Simulation summary

We ran transition-state theory on r2SCAN+rVV10 on the reaction SiCl2(g) → SiCl2* (addition to dangling bonds; the Si atom bridges the two sites) at the two atoms of one dimer (bare Si and bare Si) on chlorine-passivated (2×1) reconstruction of the silicon (001) surface, outside the reaction site (2.36 nm² simulation cell) (remark: this method missed its lab check on barriers; a barrierless path may exist; a lower path may exist; the saddle may be that of another motion) and found that its log10 of the rate constant of crossing the barrier in s⁻¹ (from the adsorbed state, 400 °C) is 11.6, its log10 of the rate constant of crossing the barrier in s⁻¹ (from the adsorbed state, 600 °C) is 11.9, its log10 of the rate constant of crossing the barrier in s⁻¹ (from the adsorbed state, 800 °C) is 12.1 and its log10 of the rate constant of crossing the barrier in s⁻¹ (from the adsorbed state, 1000 °C) is 12.2.
We ran transition-state theory on r2SCAN+rVV10 on the reaction O-TaCl4* + AlMe3 → O-TaMeCl3* + AlMe2Cl (ligand swap with a co-reactant; following O-H* + TaCl5 → O-TaCl4* + HCl; the grafted Ta is bonded to one O and one OH of the surface) on α-cristobalite SiO2(101) with single silanols (one OH per surface Si) at 4.9 per nm² (1.63 nm² simulation cell) (remark: not checked against measurements; the products lie above the transition state) and found that its log10 of the rate constant of crossing the barrier in s⁻¹ (from the adsorbed state, 100 °C) is 8.4, its log10 of the rate constant of crossing the barrier in s⁻¹ (from the adsorbed state, 200 °C) is 9.2, its log10 of the rate constant of crossing the barrier in s⁻¹ (from the adsorbed state, 300 °C) is 9.7 and its log10 of the rate constant of crossing the barrier in s⁻¹ (from the adsorbed state, 400 °C) is 10.0.
We ran transition-state theory on r2SCAN+rVV10 on the reaction SiHCl3(g) → SiCl3* + H* (dissociative adsorption) at neighbouring atoms of two dimers in one row (bare Ge and bare Ge) on bare silicon (001) wafer surface, 2×1 reconstructed (2.36 nm² simulation cell) (remark: this method missed its lab check on barriers; a state with two lone dangling bonds may have a lower, spin-polarized form) and found that its log10 of the rate constant of crossing the barrier in s⁻¹ (from the adsorbed state, 800 °C) is 10.0 and its log10 of the rate constant of crossing the barrier in s⁻¹ (from the adsorbed state, 1000 °C) is 10.3.